Computed values

NiZn2 (Cmmm, no. 65) by r2SCAN, at 300 K with vibrations -> vibrationally corrected r²SCAN volume at room temperature 12.46 Å³/atom
RaGeAs2 (P21/c, no. 14) by HSE06+D3 -> magnetic moment per atom 0.00 μB/atom
Ga2Sn2O7 (I4/m, no. 87) by HSE06 -> calculated E_g^dir 3.48 eV
ScIrS3(0001) surface (R-3, no. 148) by r²SCAN -> ionization potential 6.27 eV
aluminum monosulfide (R-3m, no. 166), temperature: 300 by r2SCAN+rVV10 -> lattice thermal conductivity κ_L in the c direction at room temperature from the phonon BTE with the r2SCAN functional 2.73 W/m·K
Mg2PdSb (F-43m, no. 216) by r²SCAN -> transport spin polarization (negative if minority spins dominate) 0.00 %, smallest principal plasma frequency 5.54 eV, ħω_p (largest principal component) 5.54 eV, electron mean free path–resistivity product λρ_0 10.5 10⁻¹⁶ Ω m², resistivity × electron MFP, best axis 10.5 10⁻¹⁶ Ω m², ρλ along the worst axis 10.5 10⁻¹⁶ Ω m²
pyrochlore aluminium fluoride, temperature: 300 by r²SCAN -> lattice thermal conductivity κ_L in the c direction at room temperature from the phonon BTE with the r2SCAN functional 13.97 W/m·K [experiment: AlF3 (phase not stated): thermal conductivity 0.31 W/(m K) (cross-plane, 0.194-0.544 um film on sapphire)]
LuSbTe3 (R-3m, no. 166) by HSE06 -> calculated band gap E_g 0.53 eV
NaMg2Bi2 (C2/m, no. 12) by r2SCAN+rVV10 -> formation energy from the elements -0.36 eV/atom
AgZnGeTe3 (P21/c, no. 14) by r2SCAN with the gap of HSE06, with independent particles -> maximum refractive index over all polarization directions at a wavelength of 1550 nm 3.19
Sr2Pr3Nb3O14 (C2, no. 5) by r²SCAN -> formation energy from the elements -3.33 eV/atom
V2O3 (Pbcn), double counting: following, bands: r2scan, kelvin: 600 by r2SCAN+DMFT at 600 K, paramagnetic, with an assumed rate for phonons -> DMFT resistivity at 600 K 3290 uOhm cm, thermopower at 600 K from DMFT 29 μV/K
copper(I) borate (R-3c, no. 167), temperature: 300 by r2SCAN+U -> largest eigenvalue of κ_lat (r2SCAN+U, phonon BTE, T = 300 K) 3.54 W/m·K, directionally averaged isotopically pure lattice thermal conductivity κ_lat at room temperature from the Boltzmann transport equation with r²SCAN+U 2.83 W/m·K, four-phonon contribution to the total scattering rate of heat-carrying phonons at room temperature (BTE, r2SCAN+U) 32.0 %, MFP above which phonons contribute half of κ_L at room temperature from the Boltzmann transport equation with r²SCAN+U 2.6 nm, κ_L along a at room temperature (BTE, r2SCAN+U) 3.54 W/m·K, r2SCAN+U phonon thermal conductivity in the b direction at room temperature from the Boltzmann transport equation 3.54 W/m·K
Ti4N4IBr3 (P4mm, no. 99), wavelength: 850, thickness: 1500, diameter: 30, bias: 3, gap: HSE06, bands: hse06 by a photodiode's simulation (drift-diffusion, with HSE06's gap and carriers and r2SCAN's spectrum) -> quantum efficiency under 850 nm illumination 85 %, photodiode saturation current density 1857.7 A/cm²
Cu3Ga2AlO6 (P63/mcm, no. 193) by r2SCAN+U -> atomic volume 10.6 Å³/atom
LiLaGaNbN4 (P31, no. 144) by r2SCAN with independent particles and HSE06's gap, at long wavelengths -> Δn(ω→0) in the IPA 0.006, long-wavelength refractive index (IPA) 2.48